Within MACE-MPA-0 (machine-learned potential), Pb5S2SeTe2 (space group C2/m) (remark: without LO-TO splitting) is found to have a highest zone-center phonon frequency of 181 cm⁻¹.
Within GGA-PBEsol, ordered Ba0.75Ca0.25Se (space group Cmmm) (remark: without LO-TO splitting) is found to have a highest zone-center phonon frequency of 171 cm⁻¹.
FeSi2 (space group P4/mmm) (+2% uniaxial strain along [001]) was studied in rVV10 (remark: without LO-TO splitting), where its highest zone-center phonon frequency equals 496 cm⁻¹.
Ga1 O6 Sc1 W1 (space group P-31c) (keeping the ScInWO6 lattice) was studied in MACE-MPA-0+D3(BJ) (machine-learned potential) (remark: without LO-TO splitting), where its highest zone-center phonon frequency equals 727 cm⁻¹.